First-principles data

## In6Al11GaN18 (space group P31m)
HSE06@PBE results
calculated width of the largest electronic gap close to EF: 1.585 eV
calculated HOMO-LUMO gap: 1.585 eV

## Cs6Cu2SO (space group P-3m1)
PBE results
remark: doubtful: it includes the strain energy of another functional's geometry
Cs3CuO–Cs3CuS mixing energy (P63/mmc endmembers as reference): -4.849 meV atom⁻¹

## ordered Sc0.5Al0.5YN2 (space group P-42m), neutral V_Sc, 32-site supercell
mBJ results
total magnetization of the cell: 3 μB
maximum spin magnetic moment on a single atom: 0.480 μB

## wurtzite Si0.5Ge0.5(11-20) surface (space group P63mc), hydrogen-terminated film, 5.8 Å thick
r2SCAN results
calculated bandgap: 2.5 eV
experimental value: Si0.5Ge0.5 (alloy, amorphous): optical gap = 1.45 eV (film, hydrogenated a-Si,Ge:H, about 50 at.% Ge, glow discharge, Tauc plot)

## Ge5C (space group I-4m2)
PW91 results
density of states N(E) averaged over approximately EF ± 0.4 eV: 0.135 states/eV per atom

## Co2B(101) surface (space group I4/mcm), film 7.9 angstroms in thickness
LDA results
density of states N(E) averaged over approximately EF ± 0.2 eV: 1.244 states/eV per atom
electron spin polarization in an energy window around EF: -57.92 %
maximum spin magnetic moment on a single atom: 1.069 μB

## wurtzite InN(10-10) surface (space group P63mc), film 6.1 angstroms in thickness
r2SCAN results
ionization energy: 5.3 eV

## hcp Ru(0001) surface, film 8.6 angstroms in thickness
EAM (force field) results
surface energy γ: 3.0 J/m2

## AgAl (space group R-3m), neutral Ag_Al, 32-site supercell
r2SCAN+D4 results
density of states N(E) averaged over approximately EF ± 0.4 eV: 0.296 states/eV per atom

## B20 NiSi (space group P213)
r2SCAN results
density of states N(E) averaged over approximately EF ± 0.2 eV: 0.309 states/eV per atom

## TlIn2P3 (space group P3m1)
AM05 results
calculated bandgap: 0.0 eV

## CdI2-type HfSe2, two-dimensional crystal, number of layers: 1
LAK results
ionization energy: 5.9 eV